First-principles data

Within DFT-PBE, orthorhombic Ag2O2Pd (space group Immm, no. 71) (under an applied pressure of 4 GPa) is found to have a lowest optical phonon at the zone centre (negative if imaginary) of 31.08 cm⁻¹. monoclinic HfO8Ti2W (space group Pm, no. 6) (+1% biaxial (001) strain at constant perpendicular cell length) was studied in vdW-DF-C09 (remark: doubtful), where its density of states within about 0.4 eV of the Fermi level equals 0.426 states/eV per atom.